Calculated properties

compound; system; functional; remark; result
a free-standing (112) film of 8 cation layers cut from tetragonal (P42/nmc) HfO2; indexed on a 3.6 × 3.6 × 5.2 Å cell, at +1.5% biaxial strain, bare; HSE06 on r2SCAN+rVV10 geometries; "this method missed its lab check; it may have no barrier to the lower form; only metastable; the k-mesh can miss a band edge"; "ionisation energy (from the bulk band edge, face with the higher vacuum level) 7.82 eV; ionisation energy (from the bulk band edge, face with the lower vacuum level) 6.99 eV"
a free-standing (111) film of 3 cation layers cut from monoclinic (P21/c) ZrO2; in-plane lattice relaxed, with areas as cut, bare; one-shot HSE06 on r2SCAN+rVV10 orbitals and geometries; "this method missed its lab check; the k-mesh can miss a band edge"; ionisation energy (from the bulk band edge, mean of both faces) 7.97 eV
freestanding Hf₀.₅Zr₀.₅O₂ membrane with (101) faces and 8 cation layers, derived from the polar oIII polymorph (Pca2_1); [001] polar axis, Hf and Zr on alternating atomic planes, H₂O adsorbed on both surfaces at 5 per 37 Å² each; r2SCAN+rVV10; "the same calculation in HSE06 missed its lab check; some molecules are loosely bound and turn easily; sensitive to the arrangement of H; the k-mesh can miss a band edge"; "ionisation energy (from the bulk band edge, polarization's positive face) 4.62 eV; ionisation energy (from the bulk band edge, polarization's negative face) 8.34 eV"